DFT results

vacuum-separated Hf₀.₅Zr₀.₅O₂ (011) slab containing 8 cation planes and constructed from the non-centrosymmetric orthorhombic structure (space group Pca2_1), c-axis polarization, plane-by-plane Hf/Zr alternation, 2 extra F⁻ on the + surface and as many F in place of O on the − surface per 37 Å² cell / r2SCAN+rVV10 (remark: not checked against measurements; it may have no barrier to the lower form; only metastable) / vertical distance from cation layer 1 to cation layer 2, counted from the surface with positive bound charge: 1.523 Å / vertical distance from cation layer 2 to cation layer 3, counted from the surface with positive bound charge: 1.850 Å / vertical distance from cation layer 3 to cation layer 4, counted from the surface with positive bound charge: 1.699 Å / vertical distance from cation layer 4 to cation layer 5, counted from the surface with positive bound charge: 1.720 Å / vertical distance from cation layer 5 to cation layer 6, counted from the surface with positive bound charge: 1.712 Å / vertical distance from cation layer 6 to cation layer 7, counted from the surface with positive bound charge: 1.819 Å
vacuum-separated ZrO₂ (001) slab containing 6 cation planes and constructed from the non-centrosymmetric orthorhombic structure (space group Pca2_1), polar c axis, +1.5% in-plane biaxial strain, unpassivated, face labels refer to the polarization before relaxation / r2SCAN+rVV10 (remark: not checked against measurements; the film left that phase as it relaxed, and what it became depends on the search) / vertical distance from cation layer 1 to cation layer 2, counted from the surface with positive bound charge: 2.628 Å / vertical distance from cation layer 3 to cation layer 4, counted from the surface with positive bound charge: 2.605 Å / vertical distance from cation layer 5 to cation layer 6, counted from the surface with positive bound charge: 2.628 Å
brookite TiO₂(210) (Pbca, free-standing slab, 4 cation layers), indexed with a = 9.2 Å, b = 5.4 Å, c = 5.1 Å, coverage of 4 HF per 73 Å² on each surface / r2SCAN+rVV10 (remark: not checked against measurements) / distance between cation planes 1 and 2, counting inward from the surface (average of top and bottom faces): 3.510 Å / distance between cation planes 2 and 3, counting inward from the surface (average of top and bottom faces): 3.516 Å
free-standing θ-Al₂O₃(100) slab (C2/m) with 6 cation layers, (2×1) cell, 1 × (O replaced by 2 Cl) on each face per 33 Å² cell, indexed on a 11.8 × 2.9 × 5.6 Å cell / r2SCAN+rVV10 (remark: not checked against measurements) / distance between cation planes 1 and 2, counting inward from the surface (average of top and bottom faces): 2.901 Å / distance between cation planes 2 and 3, counting inward from the surface (average of top and bottom faces): 2.866 Å / distance between cation planes 3 and 4, counting inward from the surface (average of top and bottom faces): 2.841 Å
vacuum-separated HfO₂ (111) slab containing 3 cation planes and constructed from the non-centrosymmetric orthorhombic structure (space group Pca2_1), polar axis [001], F-substituted surfaces, 4 O per 45 Å² on each face exchanged for 2 F apiece / r2SCAN+rVV10 (remark: not checked against measurements; it may have no barrier to the lower form; only metastable) / vertical distance from cation layer 1 to cation layer 2, counted from the surface with positive bound charge: 3.181 Å / vertical distance from cation layer 2 to cation layer 3, counted from the surface with positive bound charge: 3.089 Å